According to PBEsol on HSE06 geometries, substitutional Mn in diamond (carbon) (charge 0, spin 1/2, about D2d symmetry, nucleus: C with 4 C at 1.53 to 1.55 Å, 3.92 Å from the atom with the most spin, mean of 8 alike) has an isotropic ¹³C hyperfine coupling a of -0.84 MHz, an axial ¹³C hyperfine coupling b (A∥ = a + 2b) of -0.16 MHz and a net spin on the atom (in its Voronoi cell) of -0.001 electrons.

At the r2SCAN on HSE06 geometries level, S at the Si position in 4H-carborundum [P6$_3$mc] (4H polytype, charge -1, spin 1/2, on the quasi-cubic site of Si, about Cs symmetry, nucleus: C with 3 Si at 1.86 to 1.88 Å and 1 S at 1.92 Å, with the most spin, mean of 2 alike) (remark: in a test radical the isotropic part was over 25% off the all-electron value) shows an isotropic ¹³C hyperfine coupling a of 126 MHz and an axial ¹³C hyperfine coupling b (A∥ = a + 2b) of 17.4 MHz.